When a Ga atom (bonded to 4 O; 2.53 Å from the defect) at interstitial H (charge -1; as a hydroxyl; nearest metals Ga at 2.4 Å, Zn at 2.5 Å, Ga at 2.5 Å, Zn at 2.7 Å and Zn at 2.8 Å) in amorphous InGaZnO₄ generated with a cooling rate of 3 K/ps is calculated with DFT (r2SCAN) (remark: not checked against measurements; a learned potential made the glass; it may ionize in a larger cell; metals trap two of the electrons, and in HSE06 such forms are almost never as stable as charge +1; includes a lasting rearrangement of the glass; without the cell's charged background, about 0.2 eV higher per unit of positive charge; with the core hole its sign may differ), the initial-state chemical shift of the Ga 1s binding energy from its mean in the defect-free film is -0.48 eV and the initial-state Ga 1s core-level binding energy shift relative to the same atom in the defect-free structure is -0.22 eV.